Simulation summary

Task: estimate the r²SCAN+rVV10 result for the etch step (*O)3GeF + HF(g) → (*O)2GeF2 + *OH (HF breaking the Ge-O back bond; Ge in place of the reacting Si atom) on α-cristobalite SiO2(101) with 4.9 single silanols per nm² (1.63 nm² cell).
Answer: zero-point energy term ΔZPE in the reaction barrier from the adsorbed state -0.07 eV, ΔZPE (separated reactants → TS) 0.01 eV, ZPE correction to E_ads (before reaction) 0.08 eV and zero-point energy correction to the reaction energy relative to the separated reactants 0.08 eV

Task: estimate the r²SCAN result for an O atom (bonded to 2 In and 1 Ga; 2.74 Å from the defect) at interstitial H (charge +1; as a hydroxyl; nearest metals In at 2.5 Å, Ga at 2.5 Å, Zn at 2.5 Å, In at 2.5 Å and In at 3.0 Å) in amorphous form of InGaZnO4 (remark: such values missed their lab check; a learned potential made the glass; the sign means little, as η is near 1).
Answer: C_Q (e²qQ/h) of ¹⁷O 3.69 MHz and asymmetry η_Q of the quadrupole coupling tensor 0.96